Computed values

With r2SCANh, we obtain for Ca4GeTe3S2 [P1] (remark: doubtful: it includes the strain energy of another functional's geometry) an enthalpy of mixing ΔH_mix from the I4 end members Ca4GeS5 and Ca4GeTe5 of 57.06 meV per atom.